DFT results

According to WC, CaCu3O4 in Cmmm (-0.5% [010] uniaxial strain) has a near-Fermi-level density of states (DOS, window half-width ≈ 0.2 eV) of 0.374 states/eV per atom and a maximum spin magnetic moment on a single atom of 0.000 μ_B. At the HSE06 level, Zr6MnSn2 in P-62m (P = 4 GPa) shows a near-Fermi-level density of states (DOS, window half-width ≈ 0.2 eV) of 0.823 states/eV per atom. According to HISS, Pt2Fe5Pd in Imm2 (same cell size and shape as Mn2Fe5Pd) has a near-Fermi-level density of states (DOS, window half-width ≈ 0.2 eV) of 0.357 states/eV per atom, a spin polarisation near the Fermi level of -39.04 % and a maximum spin magnetic moment on a single atom of 3.169 μ_B. According to HSE06, Mn3Ir4Ga in Pmmm has a near-Fermi-level density of states (DOS, window half-width ≈ 0.2 eV) of 0.440 states/eV per atom, a spin polarisation near the Fermi level of 37.80 % and a maximum spin magnetic moment on a single atom of 3.938 μ_B.